{"compound": "Ag2TlAsS4", "space_group": "I222", "system": "(100) surface, 10.0 Å film", "method": "WC", "remark": "doubtful: the cells may differ in a second way, such as a distortion that only some of them made, so their differences needn't come from the stated change", "ionization energy [eV]": 5.15}
{"compound": "(112̄0) MgCdZn₂Te₄ surface", "space_group": "R3m, #160", "system": "4.4 Å thin film", "method": "LDA", "ionization energy [eV]": 5.68}